compound & space group & case & functional & result \\
\hline
Ra2LiPO2N2 & Cmc21, orthorhombic & - & r2SCAN+rVV10 & mass per unit volume 7.32 g/cm3; decomposition energy (negative if stable) 0 meV/atom; E_coh 4.85 eV/atom \\
scandium hafnium mercury boride Sc3HfHgB7 & P-3m1, trigonal & (0001) slab & r2SCAN & E_vac − E_F 4.4 eV \\